Simulation summary

Hg substituting for Zn (9-fold site) in Ca3PtZn3 in P-1 (1 in 12) was studied in DFT (r2SCAN), where its length of lattice vector a equals 4.224 Å, its length of lattice vector b equals 5.794 Å, its c equals 14.74 Å, its mean dopant–neighbour distance over the 2 closest atoms equals 2.774 Å and its lattice volume change on a per-atom basis equals 0.854 %.